Formula	Symmetry	System	Theory	Result
Cu2ZnGeS3Te	No. 8	shear strain of +3% between the [001] and [010] directions	N12	E(ε) − E(0) 2.112 meV atom⁻¹; shear stress σs 1.118 GPa
ordered Hf0.5Zr0.5SeTe	No. 8	+3% (100) biaxial strain	rVV10	E(ε) − E(0) 13.89 meV atom⁻¹; mean in-plane stress σ∥ (positive = tensile) 2.578 GPa
Al3P2As	No. 44	+0.8% (001) biaxial strain	PBEsol	E(ε) − E(0) 0.969 meV atom⁻¹; mean in-plane stress σ∥ (positive = tensile) 0.930 GPa
ordered ZnS0.25Se0.75	No. 156	-0.5% (0001) biaxial strain	PET-OMAD-S (machine-learned potential)	E(ε) − E(0) 0.441 meV atom⁻¹; mean in-plane stress σ∥ (positive = tensile) -0.660 GPa
paratellurite (tellurium(IV) oxide)	-	-1% (110) biaxial strain	SevenNet-l3i5 (machine-learned potential)	E(ε) − E(0) 1.016 meV atom⁻¹; mean in-plane stress σ∥ (positive = tensile) -1.081 GPa
β′-molybdic oxide	-	shear strain of +2.25% between the [010] and [001] directions	PBEsol	E(ε) − E(0) 0.999 meV atom⁻¹; shear stress σs 1.077 GPa
SrPbSn2O6	No. 146	uniaxially strained by +1.6% along [0001]	PBEsol+D3(BJ)	E(ε) − E(0) 0.810 meV atom⁻¹; uniaxial stress (+ tensile, − compressive) 1.275 GPa
alpha-Al4SiC4	-	uniaxially strained by +2% along [1-100]	AM05	E(ε) − E(0) 4.316 meV atom⁻¹; uniaxial stress (+ tensile, − compressive) 6.151 GPa
Cs2SrPb2Se4	No. 12	-1% (001) biaxial strain	r2SCAN+rVV10	E(ε) − E(0) 1.005 meV atom⁻¹; mean in-plane stress σ∥ (positive = tensile) -0.455 GPa
Ga2Al3P3As2	R3m	+1% biaxial strain in the (0001) plane, other dimensions held	MACE-MPA-0 (machine-learned potential)	E(ε) − E(0) 2.777 meV atom⁻¹; mean in-plane stress σ∥ (positive = tensile) 1.995 GPa
zincblende cadmium(II) sulfide	-	-0.5% (110) biaxial strain	r2SCAN	E(ε) − E(0) 0.459 meV atom⁻¹; mean in-plane stress σ∥ (positive = tensile) -0.435 GPa
ordered GaTe0.5Se0.5	No. 160	under biaxial strain of +3% in the (0001) plane, other dimensions fixed	optB88-vdW	E(ε) − E(0) 13.55 meV atom⁻¹; mean in-plane stress σ∥ (positive = tensile) 2.354 GPa
B2NP	Pmc21	-3.6% biaxial strain in the (100) plane	r2SCAN	E(ε) − E(0) 49.79 meV atom⁻¹; mean in-plane stress σ∥ (positive = tensile) -26.64 GPa
stannite Cu2HgGeS4	No. 121	-2.25% [110] uniaxial strain, lateral dimensions fixed	PBEsol	E(ε) − E(0) 4.148 meV atom⁻¹; uniaxial stress (+ tensile, − compressive) -3.074 GPa
Li2NaInCl6	No. 146	-1.6% (10-10) biaxial strain	r2SCAN+D3(BJ)	E(ε) − E(0) 1.850 meV atom⁻¹; mean in-plane stress σ∥ (positive = tensile) -0.879 GPa
CdZn2S2Se	No. 21	+1% (001) biaxial strain	PET-MAD-S 1.6 (machine-learned potential)	E(ε) − E(0) 1.360 meV atom⁻¹; mean in-plane stress σ∥ (positive = tensile) 1.080 GPa
RbAg3Te2	No. 164	+0.8% (0001) biaxial strain	r2SCAN+D4	E(ε) − E(0) 0.339 meV atom⁻¹; mean in-plane stress σ∥ (positive = tensile) 0.189 GPa
ordered Cs0.5K0.5InO	No. 8	shear strain of +3.6% between the [001] and [010] directions	r2SCAN	E(ε) − E(0) 1.822 meV atom⁻¹; shear stress σs 0.624 GPa
rutile stannic oxide	No. 136	+3% (100) biaxial strain	PET-OMAD-S+D3(BJ) (machine-learned potential)	E(ε) − E(0) 16.18 meV atom⁻¹; mean in-plane stress σ∥ (positive = tensile) 7.215 GPa
Cs2ZnF5	No. 123	+2% (001) biaxial strain	PBEsol	E(ε) − E(0) 1.611 meV atom⁻¹; mean in-plane stress σ∥ (positive = tensile) 0.587 GPa
La2Ag4ZnIn3	Amm2	+4.5% shear strain between [100] and [010]	PET-OMAD-S (machine-learned potential)	E(ε) − E(0) 2.699 meV atom⁻¹; shear stress σs 0.834 GPa
ZnHfN2	No. 122	+0.8% (001) biaxial strain	r2SCAN	E(ε) − E(0) 0.811 meV atom⁻¹; mean in-plane stress σ∥ (positive = tensile) 1.194 GPa
half-Heusler TiPtGe	F-43m	+3% biaxial strain in the (110) plane	MACE-MPA-0 (machine-learned potential)	E(ε) − E(0) 21.93 meV atom⁻¹; mean in-plane stress σ∥ (positive = tensile) 6.162 GPa
wurtzite beryllia	No. 186	shear strain of +5.4% between the [11-20] and [0001] directions	Tersoff (force field)	E(ε) − E(0) 10.97 meV atom⁻¹; shear stress σs 8.693 GPa
ScTlSnBr6	No. 149	uniaxially strained by +1.5% along [1-100]	r2SCAN	E(ε) − E(0) 0.247 meV atom⁻¹; uniaxial stress (+ tensile, − compressive) 0.152 GPa
LiScPb2O6	R3	-0.8% uniaxial strain along [11-20]	r2SCAN+rVV10	E(ε) − E(0) 0.370 meV atom⁻¹; uniaxial stress (+ tensile, − compressive) -1.196 GPa
SnSi7	R3	+4.5% biaxial strain in the (0001) plane	SCAN0	E(ε) − E(0) 40.03 meV atom⁻¹; mean in-plane stress σ∥ (positive = tensile) 7.170 GPa
Co2Al2Si	No. 164	uniaxially strained by +1% along [0001]	MACE-MPA-0 (machine-learned potential)	E(ε) − E(0) 1.099 meV atom⁻¹; uniaxial stress (+ tensile, − compressive) 2.682 GPa
Cs5AgCl4	No. 139	uniaxially strained by +1.6% along [001]	r2SCAN	E(ε) − E(0) 0.918 meV atom⁻¹; uniaxial stress (+ tensile, − compressive) 0.396 GPa
ZnO	P42/mnm	+1.6% uniaxial strain along [001]	rigid-ion Morse (force field)	E(ε) − E(0) 0.945 meV atom⁻¹; uniaxial stress (+ tensile, − compressive) 1.572 GPa
Na2H2ClF3	No. 6	under biaxial strain of +4.5% in the (001) plane, other dimensions fixed	PBEsol	E(ε) − E(0) 7.754 meV atom⁻¹; mean in-plane stress σ∥ (positive = tensile) 1.724 GPa
TiSi3C4	No. 38	under biaxial strain of +2% in the (001) plane, other dimensions fixed	mBEEF	E(ε) − E(0) 12.24 meV atom⁻¹; mean in-plane stress σ∥ (positive = tensile) 8.947 GPa